Computed values

| compound | symmetry | theory | result |
|---|---|---|---|
| K3AgC4N4 | R3c | DFT-PBEsol | elastic modulus C33 29.82 GPa; elastic modulus C44 4.39 GPa; νH 0.348; longitudinal sound velocity vl (polycrystalline) 3.031 km s⁻¹; transverse elastic wave velocity in the polycrystal 1.462 km s⁻¹; elastic Debye temperature θD 179.6 K |
| cesium zinc fluoride Cs2ZnF4 | I4/mmm | DFT-PBEsol | elastic modulus C33 54.21 GPa; elastic modulus C44 9.07 GPa; νH 0.316; longitudinal sound velocity vl (polycrystalline) 3.278 km s⁻¹; transverse elastic wave velocity in the polycrystal 1.700 km s⁻¹; elastic Debye temperature θD 213.9 K |
| Co-Pb compound CoPb2 | I4/mcm | DFT (LDA) | elastic modulus C33 162.7 GPa; elastic modulus C44 27.21 GPa; highest Gamma-point phonon wavenumber of the calculated cell 164.4 cm^-1; νH 0.316; longitudinal sound velocity vl (polycrystalline) 3.328 km s⁻¹; transverse elastic wave velocity in the polycrystal 1.725 km s⁻¹ |
| Co-Ni-Cu-Ga compound CoNiCuGa2 | P3m1 | DFT-HSE06 | elastic modulus C33 276.9 GPa; elastic modulus C44 37.67 GPa; νH 0.343; longitudinal sound velocity vl (polycrystalline) 5.100 km s⁻¹; transverse elastic wave velocity in the polycrystal 2.494 km s⁻¹; elastic Debye temperature θD 353.2 K |
| Ta3WMo2 | P4/mmm | DFT-PBEsol | elastic modulus C33 397.7 GPa; elastic modulus C44 67.53 GPa; unscreened plasma energy averaged over polarisation directions 7.850 eV; ab-plane unscreened plasma frequency 8.083 eV; c-axis unscreened plasma energy 7.362 eV; direction-averaged resistivity scaling figure of merit (ρ0λ) 6.992 10⁻¹⁶ Ω m² |
| Hg3SnSeTe3 | P4/mmm | DFT (LDA) | elastic modulus C33 120.9 GPa; elastic modulus C44 18.24 GPa; νH 0.321; longitudinal sound velocity vl (polycrystalline) 3.190 km s⁻¹; transverse elastic wave velocity in the polycrystal 1.639 km s⁻¹; elastic Debye temperature θD 183.3 K |
| ordered Ba0.8Ca0.2O | I4/m | DFT-HSE06 | elastic modulus C33 126.9 GPa; elastic modulus C44 39.46 GPa; highest Gamma-point phonon wavenumber of the calculated cell 335.1 cm^-1; νH 0.278; longitudinal sound velocity vl (polycrystalline) 4.801 km s⁻¹; transverse elastic wave velocity in the polycrystal 2.662 km s⁻¹ |
| Ag-In compound Ag5In | P-62m | DFT-PBEsol | elastic modulus C33 176.1 GPa; elastic modulus C44 25.19 GPa; νH 0.379; longitudinal sound velocity vl (polycrystalline) 3.776 km s⁻¹; transverse elastic wave velocity in the polycrystal 1.667 km s⁻¹; elastic Debye temperature θD 216.5 K |
| W-Mo-Al compound W4MoAl | P4/mmm | DFT-HSE06 | elastic modulus C33 429.5 GPa; elastic modulus C44 103.4 GPa; νH 0.330; longitudinal sound velocity vl (polycrystalline) 5.244 km s⁻¹; transverse elastic wave velocity in the polycrystal 2.641 km s⁻¹; elastic Debye temperature θD 353.5 K |
| MgYAlPb2 | P3m1 | DFT-HSE06 | elastic modulus C33 91.64 GPa; elastic modulus C44 30.35 GPa; νH 0.273; longitudinal sound velocity vl (polycrystalline) 3.639 km s⁻¹; transverse elastic wave velocity in the polycrystal 2.032 km s⁻¹; elastic Debye temperature θD 224.1 K |
| scandium ruthenium phosphide ScRu2P2 | I4/mmm | DFT-HSE06 | elastic modulus C33 357.0 GPa; elastic modulus C44 89.45 GPa; νH 0.273; longitudinal sound velocity vl (polycrystalline) 7.141 km s⁻¹; transverse elastic wave velocity in the polycrystal 3.994 km s⁻¹; elastic Debye temperature θD 542.8 K |
| ordered Ga0.5Al0.5As0.5Sb0.5 | P3m1 | DFT-PBEsol | elastic modulus C33 129.2 GPa; elastic modulus C44 27.14 GPa; νH 0.264; empirically estimated Vickers hardness 5.181 GPa; longitudinal sound velocity vl (polycrystalline) 4.742 km s⁻¹; transverse elastic wave velocity in the polycrystal 2.687 km s⁻¹ |
| lanthanum zinc nitride La3ZnN3 | P4/mmm | DFT-PBEsol | elastic modulus C33 204.9 GPa; elastic modulus C44 58.38 GPa; νH 0.268; longitudinal sound velocity vl (polycrystalline) 5.334 km s⁻¹; transverse elastic wave velocity in the polycrystal 3.001 km s⁻¹; elastic Debye temperature θD 382.1 K |
| Ba-Au-Sn compound BaAuSn | P6_3/mmc | DFT-PBEsol | elastic modulus C33 44.06 GPa; elastic modulus C44 16.33 GPa; νH 0.346; longitudinal sound velocity vl (polycrystalline) 2.894 km s⁻¹; transverse elastic wave velocity in the polycrystal 1.404 km s⁻¹; elastic Debye temperature θD 149.9 K |
| Sc-Pt-Cu compound ScPt6Cu | P4/mmm | DFT-PBEsol | elastic modulus C33 336.6 GPa; elastic modulus C44 122.4 GPa; νH 0.323; longitudinal sound velocity vl (polycrystalline) 4.545 km s⁻¹; transverse elastic wave velocity in the polycrystal 2.325 km s⁻¹; elastic Debye temperature θD 315.8 K |
| cesium cadmium bismuth bromide CsCdBiBr6 | P312 | DFT-PBEsol | elastic modulus C33 11.56 GPa; elastic modulus C44 4.96 GPa; νH 0.347; longitudinal sound velocity vl (polycrystalline) 2.040 km s⁻¹; transverse elastic wave velocity in the polycrystal 0.988 km s⁻¹; elastic Debye temperature θD 96.21 K |